[PBE] GaNbC2 [#186] (remark: doubtful: the gap is so narrow that the bands may be inverted): me* = 0.34 mₑ
[GLLB-SC] In2SeS [#164]: me* = 0.14 mₑ